Calculated properties

Q: What does r²SCAN + SOC give for PbHgF6 (R-3)?
A: The SOC-induced valence-band spin splitting is 0.00 meV, the α (VB spin splitting) is 0.00 eV Å, the spin splitting ΔCB is 0.00 meV and the spin-splitting strength α in the conduction band is 0.00 eV Å.

Q: What does r²SCAN + SOC give for C₂₄H₁₀F₁₀Hg (P1̄)?
A: The SOC-induced valence-band spin splitting is 0.00 meV, the α (VB spin splitting) is 0.00 eV Å, the spin splitting ΔCB is 0.00 meV and the spin-splitting strength α in the conduction band is 0.00 eV Å.

Task: estimate the r²SCAN + SOC result for ordered Mg₀.₅Cd₀.₅I₂ (R3̄m).
Answer: SOC-induced valence-band spin splitting 0.00 meV, α (VB spin splitting) 0.00 eV Å, spin splitting ΔCB 0.00 meV and spin-splitting strength α in the conduction band 0.00 eV Å

Task: estimate the r²SCAN + SOC result for Fr₄CdAs₂ (R3̄m).
Answer: SOC-induced valence-band spin splitting 0.00 meV, α (VB spin splitting) 0.00 eV Å, spin splitting ΔCB 0.00 meV and spin-splitting strength α in the conduction band 0.00 eV Å

Task: estimate the r²SCAN + SOC result for anhydrous sodium alum (NaAl(SO₄)₂) (C2/m).
Answer: SOC-induced valence-band spin splitting 0.00 meV, α (VB spin splitting) 0.00 eV Å, spin splitting ΔCB 0.00 meV and spin-splitting strength α in the conduction band 0.00 eV Å

Task: estimate the r²SCAN + SOC result for Ba₄Ta₂O₉ (C2/c).
Answer: SOC-induced valence-band spin splitting 0.00 meV, α (VB spin splitting) 0.00 eV Å, spin splitting ΔCB 0.00 meV and spin-splitting strength α in the conduction band 0.00 eV Å

Task: estimate the r²SCAN + SOC result for ZrSn(BO3)2 (R-3).
Answer: SOC-induced valence-band spin splitting 0.00 meV, α (VB spin splitting) 0.00 eV Å, spin splitting ΔCB 0.00 meV and spin-splitting strength α in the conduction band 0.00 eV Å

Task: estimate the r²SCAN + SOC result for Li₈Sb₂S (Immm).
Answer: SOC-induced valence-band spin splitting 0.00 meV, α (VB spin splitting) 0.00 eV Å, spin splitting ΔCB 0.00 meV and spin-splitting strength α in the conduction band 0.00 eV Å